When PdNiIn$_4$ (Fmmm) is calculated with r2SCAN+SOC, the density of states within about 0.4 eV of the Fermi level is 0.437 states/eV per atom. We ran PBEsol on $\mathrm{Hg_{Al}}$ in Ti$_2$AgAl$_3$ (R-3m) (1 in 12) and found that its density of states within about 0.4 eV of the Fermi level is 0.877 states/eV per atom, its spin polarisation near the Fermi level is -5.54 %, its net spin moment of the cell is 2.59 μB and its largest spin moment on one atom is 0.296 μB. When $\mathrm{Zr_{Ca}}$ (4-fold site) in Ca$_5$Pd$_2$ (P-1) (1 in 20) is calculated with r2SCAN, the density of states within about 0.4 eV of the Fermi level is 0.671 states/eV per atom. We ran HSEsol on Ti$_6$Ni$_3$AgAl$_2$ (I4mm) and found that its density of states within about 0.4 eV of the Fermi level is 0.773 states/eV per atom. We ran MGGAC on $\mathrm{Al_{Ni}}$ in PtPdNi$_2$Si$_2$ (P4mm) (1 in 8) and found that its density of states within about 0.4 eV of the Fermi level is 0.346 states/eV per atom. When neutral $\mathrm{V_{Al}}$ (site 2 of 3) in Ni$_2$AgAl$_3$ (P3m1) (24-atom cell) is calculated with LDA, the density of states within about 0.4 eV of the Fermi level is 0.562 states/eV per atom. We ran PBEsol on BaLaAl$_2$O$_6$ (Fm-3m) and found that its density of states within about 0.4 eV of the Fermi level is 0.617 states/eV per atom. We ran PBEsol on neutral $\mathrm{Pt_{i}}$ in Y$_3$Pt$_{12}$Ga (P4/mmm) (32-atom cell) and found that its density of states within about 0.4 eV of the Fermi level is 0.558 states/eV per atom.